When B₄PN₃ (Imm2) is calculated with DFT (LDA), the enthalpy of formation is -0.83 eV atom⁻¹.